Experimentally, unstrained SiC (3C, F-43m) has a hole mass of 0.45 m_e. At the PBE level, 3C-silicon carbide (+2% uniaxial strain parallel to [110]) shows a direction-averaged hole mass m$_h$ (harmonic mean) of 0.492 m0.
According to LDA, Al1 B1 N1 P1 (space group No. 156) (ε = +1% along [11-20], all other strain components zero) has a direction-averaged hole mass m$_h$ (harmonic mean) of 0.401 m0, an energy relative to the unstrained structure of 1.319 meV/atom and a σ (uniaxial, tension positive) of 3.700 GPa.
According to PBE+D3(BJ)+SOC, cubic barium tin oxide (space group No. 221) (at p = 20 GPa) (remark: doubtful) has a direction-averaged hole mass m$_h$ (harmonic mean) of 0.928 m0.
According to MS2, ordered Na$_{0.75}$Li$_{0.25}$H (space group No. 221) has a direction-averaged hole mass m$_h$ (harmonic mean) of 1.060 m0.